compound; system; theory; remark; result
the reaction Mo(NH2)(OH)* + H* → Mo(NH2)* + H2O* on Mo/N-terminated β-Mo2N(001); -; harmonic transition-state theory on optB88-vdW//rev-vdW-DF2; "the same calculation in rev-vdW-DF2 missed its lab check on barriers; a much lower path may exist"; log10 of the reverse reaction rate per site in s⁻¹ at unit coverages and 300 °C 8.0
low-cristobalite SiO2 (101) facet terminated by single silanols at 4.9/nm²; "F atom (in CF2; bonded to C; one of 2 alike) of reacted CF2 (turned into CHF2O (with OH from the slab, on Si)), areal coverage of 0.61 per square nanometer"; PBEsol ΔSCF on r2SCAN+rVV10 geometries; "not checked against measurements; other products may be lower"; F 1s XPS chemical shift referenced to the F atom bonded to C in the free CF2 molecule -3.09 eV
α-Al2O3(0001) slab with a fluorinated surface holding 15.3 F per nm²; ligand transfer F* + Zn(CH3)2 → CH3* + ZnF(CH3), which hands CH3 to a top Al atom (originally bonded to 3 O and 3 F), periodic surface cell, 1.37 nm² in area; transition-state theory on ωB97M-V//r2SCAN+rVV10; "r2SCAN+rVV10 missed its lab check on barriers; a surface atom is also pulled from its site; the products lie above the transition state"; "log10 of the rate in s⁻¹ at which a free site reacts over the barrier with the gas at 1 Torr, 150 °C -16.0; log10 of the rate in s⁻¹ at which a free site reacts over the barrier with the gas at 1 Torr, 250 °C -12.5; log10 of the rate in s⁻¹ at which a free site reacts over the barrier with the gas at 1 Torr, 350 °C -10.1; log10 of the surface reaction rate constant in s⁻¹ at 150 °C, from the adsorbed state -8.3; log10 of the surface reaction rate constant in s⁻¹ at 250 °C, from the adsorbed state -4.3; log10 of the surface reaction rate constant in s⁻¹ at 350 °C, from the adsorbed state -1.6"
diamond-cubic Ge; Rh_Ge center, at the chemical-potential limit giving the lowest formation energy, Δμ(Rh) = -1.12 eV, Δμ(Ge) = 0 eV (elemental references); r2SCAN with HSE06 band edges; "an unsure finite-size correction; not checked against measurements"; "defect formation energy ΔHD,q (q = +1, EF = EV) 1.64 eV; defect formation energy ΔHD,q (q = 0, EF = EV) 1.74 eV; defect formation energy ΔHD,q (q = -1, EF = EV) 2.17 eV; defect formation energy ΔHD,q (q = -2, EF = EV) 3.03 eV; defect formation energy ΔHD,q (q = -3, EF = EV) 4.24 eV; E_form (EF at midgap) 1.74 eV"